Computed values

r2SCAN meta-GGA predicts that NiAg5In4 (C2/m) has a density of 8.542 g/cm^3, an average nearest-neighbor distance of 2.686 Å, an a of 17.84 Å, a lattice parameter b of 4.217 Å, a c lattice constant of 5.535 Å and a lattice angle β of the conventional cell of 99.14 deg.
DFT (PBEsol) gives tetragonal P₂Rh₂Y (P4/nmm, No. 129) an E_form of -1.18 eV atom⁻¹.
r2SCAN meta-GGA gives PdPtGe (P63mc) (+1.2% biaxial strain in the (0001) plane) an a of 4.141 Å, a c lattice constant of 6.508 Å, a density of 12.86 g/cm^3, an average nearest-neighbor distance of 2.525 Å, a minimum first-shell coordination distance d_min of Pt of 2.501 Å and a longest Pt–neighbour distance in the first coordination sphere of 2.925 Å.
DFT (PBEsol) predicts that orthorhombic Nb₃P₄ (Immm, No. 71) has an average DOS within approximately ±0.2 eV of the Fermi level of 0.433 states/eV per atom.
DFT (PBEsol) predicts that cubic C₆CoCs₂N₆Na (Fm3̄m, No. 225) ((001) in-plane biaxial strain of +3.6%, no out-of-plane cell relaxation) (remark: doubtful) has a hole effective mass mh* harmonically averaged over directions of 4.940 m_e.
DFT (PBEsol) gives rhombohedral GaPt₂RhSc₄ (R3̄m, No. 166) an average DOS within approximately ±0.2 eV of the Fermi level of 0.602 states/eV per atom.
HSE06 hybrid DFT predicts that orthorhombic BaCu₂S₄Ti (I222, No. 23) (P = 1.5 GPa) has a calculated lowest direct bandgap of 1.581 eV and a hole effective mass mh* harmonically averaged over directions of 0.474 m_e.
PET-OMAD-S (machine-learned potential) predicts that monoclinic CuHg₂Se₄Tl (Cm, No. 8) has a compression modulus of 51 GPa.